First-principles data

SiH4 on I-precovered Mo(110) (6.2 I/nm²), in-plane cell area 1.12 nm² by rev-vdW-DF2 (remark: this method missed its lab check on clean surfaces; the layer rearranges into a higher form than its reference, and a lower one may exist; it may split as it lands; an adsorbed state may be short-lived) => change in adsorption energy from the clean surface (positive if weaker) 2.08 eV